film of SrV2O6 (001) on MgTi2O5 (001); r2SCAN+rVV10; work of separation 1.30 J/m²; shortest distance across 2.01 Å; interface dipole -0.19 eV